DFT results

At the vdW-DF level, Sn2Si3Ge5 [I-4m2] shows a formation enthalpy of 0.09 eV/atom.